Computed values

Task: estimate the r2SCAN+D3(BJ)-ATM result for Li2Ga2S3Se (#5) (remark: doubtful: it includes the strain energy of another functional's geometry).
Answer: ΔE_f -1.2 eV/atom

Q: What does DFT-r2SCAN give for Sr4BiTe2Br (#139)?
A: The ΔE_f is -1.9 eV/atom.

Task: estimate the DFT-HSE06 result for In2Al2P3As (#115).
Answer: ΔE_f -0.5 eV/atom

Q: What does r2SCAN+D3(BJ) give for KSrBiBr6 (#149) (remark: doubtful: it includes the strain energy of another functional's geometry)?
A: The ΔE_f is -1.8 eV/atom.

Task: estimate the DFT-HSE06 result for Ba2BiSbO5 (#4).
Answer: ΔE_f -2.0 eV/atom

Task: estimate the DFT-r2SCAN result for InSnF5 (#71).
Answer: ΔE_f -2.4 eV/atom

Task: estimate the optPBE-vdW result for Hg4PbSe4Te (#44).
Answer: ΔE_f -0.1 eV/atom

Task: estimate the SCAN+rVV10 result for Hg2Zn3S2Te3 (R3m) (remark: doubtful: it includes the strain energy of another functional's geometry).
Answer: ΔE_f -0.4 eV/atom

Q: What does MACE-MPA-0 (machine-learned potential) give for BaSrZr2O6 (#44)?
A: The ΔE_f is -3.4 eV/atom.

Q: What does DFT-PBEsol give for Cs2TiF6 (#225)?
A: The ΔE_f is -3.3 eV/atom.

Q: What does optB88-vdW give for ZrZnAl2 (#123)?
A: The ΔE_f is -0.5 eV/atom.

Task: estimate the MS1 result for Sn2Ge3Se2Te3 (Cm) (remark: doubtful: it includes the strain energy of another functional's geometry).
Answer: ΔE_f -0.1 eV/atom

Q: What does DFT-r2SCAN give for Ir7Ga (#225)?
A: The ΔE_f is -0.1 eV/atom.

Task: estimate the DFT-PBEsol result for Ba3ZnO4 (#167).
Answer: ΔE_f -2.3 eV/atom

Q: What does DFT-PBEsol give for Ni4AlGe3 (Im-3m)?
A: The ΔE_f is -0.3 eV/atom.

Task: estimate the DFT-HSE06 result for Ta3Co3Rh2 (#38).
Answer: ΔE_f -0.1 eV/atom